First-principles data

r2SCAN+rVV10 predicts that the (110) facet of MoNi2Ti3 in P4/mmm (4.4 Å thick film) (remark: doubtful) has a density of states within about 0.2 eV of the Fermi level of 1.070 states/eV per atom.
HSEsol predicts that the (111) facet of L12 Rh3Ti (6.6 Å thick film) has a density of states within about 0.2 eV of the Fermi level of 0.643 states/eV per atom.
GGA-PBEsol gives the (11-20) facet of AlGaN2Sc4 in P-6m2 (6.4 Å thick film) (remark: doubtful) a density of states within about 0.2 eV of the Fermi level of 0.830 states/eV per atom.
HSE06 predicts that the (110) facet of SSe2Sn2Te in Imm2 (10.9 Å thick film) has a density of states within about 0.2 eV of the Fermi level of 0.215 states/eV per atom.
MS-PBEl predicts that the (100) facet of Pt3W in Pmmn (4.5 Å thick film) has a density of states within about 0.2 eV of the Fermi level of 0.769 states/eV per atom.
SCAN+rVV10 gives the (110) facet of B2Ni3Pd in Fmm2 (7.5 Å thick film) (remark: doubtful: the cells may differ in a second way, such as a distortion that only some of them made, so their differences needn't come from the stated change) a density of states within about 0.2 eV of the Fermi level of 0.550 states/eV per atom.
LDA gives the (110) surface of Te in Pm-3m (8.9 Å film) a density of states within about 0.2 eV of the Fermi level of 0.712 states/eV per atom.
r²SCAN gives the (110) facet of Mo5Ta4W in P4/mmm (9.0 Å thick film) (remark: doubtful) a density of states within about 0.2 eV of the Fermi level of 0.672 states/eV per atom.
N12 predicts that a (110)-oriented slab of Rh8Ti (thickness ≈ 11 Å, indexed as {100} in the underlying cubic cell) has a density of states within about 0.2 eV of the Fermi level of 1.446 states/eV per atom.
HSE06 gives a (110)-oriented slab of Al2Ru3W (t_film ≈ 8 Å, surface ∥ parent {110}_cubic, outermost Al → Cu) a density of states within about 0.2 eV of the Fermi level of 0.597 states/eV per atom.
r²SCAN predicts that the (001) facet of Pt8Ta in I4/mmm (3.9 Å thick film) has a density of states within about 0.2 eV of the Fermi level of 0.892 states/eV per atom.
GGA-PBEsol predicts that the (100) facet of FeHf4 in I4/m (3.8 Å thick film) has a density of states within about 0.2 eV of the Fermi level of 1.002 states/eV per atom and a largest spin moment on one atom of 0.000 μB.